Calculated properties

Q: What does GFN1-xTB (tight binding) give for Al3P2As (P3m1) (at 1 GPa)?
A: The cell volume per atom is 21 A^3/atom.

Task: estimate the r²SCAN+D3(BJ) result for AlAuS2 (P4_2/m).
Answer: reciprocal of the direction-averaged inverse hole effective mass 0.759 m₀ and ΔE (vs. R-3m phase) 118.5 meV atom⁻¹

Q: What does LAK give for PtSe2Te2Zr (P3m1)?
A: The calculated bandgap energy is 0.0 eV.

Q: What does PET-MAD-S 1.6 (machine-learned potential) give for F4La2S2Sr (I4/mmm) (-1% (001) biaxial strain)?
A: The strain energy per atom is 1.693 meV atom⁻¹ and the half-trace of the in-plane stress tensor (compression negative) is -1.534 GPa.

Q: What does PET-OMat-S (machine-learned potential) give for Ba2LaS3 (P-3m1)?
A: The K_0 is 52 GPa.

Q: What does PET-MAD-S 1.6+D3(BJ) (machine-learned potential) give for As4BGa3 (P-4m2)?
A: The lowest zone-centre optic mode frequency (negative when imaginary) is 75.61 cm-1.

Q: What does DFT (r2SCAN) give for Al3InPSb3 (R3m) (remark: without LO-TO splitting)?
A: The top zone-centre optical mode is 358 cm-1.

Task: estimate the r²SCAN+rVV10 result for Ba4BiOSb (I4mm).
Answer: ΔE_f -1.8 eV/atom